DFT results

Q: What does PET-OMat-S (machine-learned potential) give for Sr2VInAl2S8 [P-42m]?
A: The Hill shear modulus is 15.37 GPa, the Hill Young's modulus E$_H$ is 39.64 GPa, the c$_{11}$ is 48.87 GPa, the c$_{12}$ is 18.01 GPa, the c$_{13}$ is 16.56 GPa and the c$_{33}$ is 92.73 GPa.

Q: What does PET-OMAD-S (machine-learned potential) give for tetragonal Hf$_5$W$_4$ [I4/mmm]?
A: The Hill shear modulus is 47.36 GPa, the Hill Young's modulus E$_H$ is 127.6 GPa, the c$_{11}$ is 197.9 GPa, the c$_{12}$ is 111.6 GPa, the c$_{13}$ is 106.4 GPa and the c$_{33}$ is 212.3 GPa.

Q: What does PET-OMAD-S (machine-learned potential) give for Al4NPAs2 [P3m1]?
A: The average volume per atom is 18.9 Å^3/atom.

Task: estimate the PBEsol result for CsTaCl3 [P63/mmc].
Answer: E$_{form}$ -1.31 eV/atom

Q: What does PBEsol give for tetragonal AlTaNi$_2$ [P4/mmm]?
A: The E$_{form}$ is -0.45 eV/atom.

Task: estimate the GW (G₀W₀@HSE06) result for trigonal HfSn$_2$PtS$_8$ [P3m1] (biaxially strained by +3.6% in the (0001) plane).
Answer: calculated smallest direct gap 2.236 eV and median optical transition energy 5.429 eV

Q: What does r2SCAN give for monoclinic Ta$_2$W$_3$Ni [C2] (pressurized to 8 GPa)?
A: The average volume per atom is 15.6 Å^3/atom.

Task: estimate the r2SCAN result for Ge2CdBi2 [I4/mmm].
Answer: DOS within ~0.2 eV of E$_F$ 0.428 states/eV per atom

Task: estimate the HSE06 result for rhombohedral Sr$_2$LaTaO$_6$ [R$\bar{3}$].
Answer: calculated VBM–CBM gap 5.19 eV

Q: What does PBEsol give for trigonal Ti$_2$Ir$_3$Ru$_3$ [P$\bar{3}$m1]?
A: The bulk modulus is 287 GPa.

Q: What does LDA give for tetragonal Y$_2$MnPt$_4$As$_3$ [P$\bar{4}$m2]?
A: The calculated VBM–CBM gap is 0.00 eV.

Task: estimate the r2SCAN result for monoclinic CaCoF$_5$ [C2/m] (biaxially strained by -2% in the (001) plane).
Answer: calculated smallest direct gap 1.277 eV

Q: What does r2SCAN give for PbZnS2 [P3m1]?
A: The E$_{form}$ is -0.66 eV/atom.

Task: estimate the PET-MAD-S 1.6 (machine-learned potential) result for YAgSe2 [C2/m] (+1.5% biaxial strain in the (100) plane).
Answer: average volume per atom 26.8 Å^3/atom

Task: estimate the OFR2 result for rhombohedral BaMgZn$_2$ [R3m].
Answer: DOS within ~0.2 eV of E$_F$ 0.752 states/eV per atom and average Fermi velocity 3.888 10⁵ m/s

Q: What does PET-MAD-S 1.6+D3(BJ) (machine-learned potential) give for Hf2TiS4Se2 [P3m1]?
A: The c$_{44}$ is 11.21 GPa and the Poisson's ratio from the Hill-averaged bulk and shear moduli is 0.222.

Q: What does PBEsol+D3 give for cubic La$_3$Au$_3$Bi$_4$ [I$\bar{4}$3d] (pressurized to 2 GPa)?
A: The calculated smallest direct gap is 0.458 eV.

Task: estimate the PBEsol result for tetragonal CaLaMg [I4mm].
Answer: E$_{form}$ -0.01 eV/atom

Q: What does r2SCAN give for Ba2SrScO6 [Fm-3m] (at 8 GPa)?
A: The average volume per atom is 15.5 Å^3/atom.

Q: What does r²SCAN+D3(BJ) give for As2Te5 [C2/m] (+2% biaxial strain in the (100) plane)?
A: The a-axis length is 14.08 Å, the unit-cell parameter b is 4.090 Å, the unit-cell edge length c is 9.663 Å, the theoretical density is 5.818 g/cm3, the avg. NN distance r$_{NN}$ is 2.735 Å and the shortest Te–neighbor distance in the first coordination shell is 2.687 Å.

Q: What does SevenNet-0 (machine-learned potential) give for Ga3AlNP3 [Amm2]?
A: The E$_{form}$ is -0.37 eV/atom.

Q: What does PBEsol give for tetragonal MoWO$_6$ [P4mm] (-3% biaxial strain parallel to (001), zero out-of-plane strain)?
A: The total energy per atom referenced to zero strain is 41.61 meV/atom and the mean in-plane stress (negative in compression) is -16.05 GPa.

Task: estimate the r²SCAN+rVV10 result for rhombohedral Ga$_2$Ge$_3$S$_3$Te$_3$ [R3m].
Answer: average volume per atom 23.3 Å^3/atom

Q: What does PBEsol give for Mg5SSeTe3 [R3m]?
A: The harmonic mean of the directional hole effective masses is 0.455 m0.

Task: estimate the PET-OMat-S (machine-learned potential) result for orthorhombic Fe$_{10}$AlGa$_5$ [Immm] (remark: without LO-TO splitting).
Answer: highest Γ-point phonon frequency 324 cm⁻¹

Q: What does SevenNet-0 (machine-learned potential) give for Ir2Sb5O12 [C2/m] (remark: without LO-TO splitting)?
A: The highest Γ-point phonon frequency is 587 cm⁻¹.

Q: What does optPBE-vdW give for SmPt2Zn2 [P4/mmm]?
A: The E$_{form}$ is -0.76 eV/atom.

Q: What does MACE-MPA-0 (machine-learned potential) give for Zr2CrAg [P4/mmm] (remark: doubtful: it relaxed to a cell whose proportions differ from the given one's by over 8%)?
A: The bulk modulus is 91 GPa.

Task: estimate the r2SCAN result for tetragonal Os$_4$Pd$_5$ [I4/mmm].
Answer: DOS within ~0.2 eV of E$_F$ 1.056 states/eV per atom, Hill shear modulus 119.8 GPa, Hill Young's modulus E$_H$ 311.7 GPa, c$_{11}$ 391.6 GPa, c$_{12}$ 172.0 GPa and c$_{13}$ 202.1 GPa

Task: estimate the MACE-MPA-0 (machine-learned potential) result for monoclinic Y$_6$CP$_2$S$_3$ [C2/m].
Answer: E$_{form}$ -1.70 eV/atom

Q: What does r2SCAN give for rhombohedral Na$_2$InBiCl$_6$ [R3]?
A: The effective mass of electrons is 1.73 m0.

Q: What does GW (G₀W₀@PBE) give for triclinic C$_{10}$H$_{10}$Cl$_2$ZnN$_6$O$_2$ [P$\bar{1}$] (at the lattice parameters of C$_{10}$H$_{10}$Cl$_2$HgN$_6$O$_2$)?
A: The calculated smallest direct gap is 5.290 eV.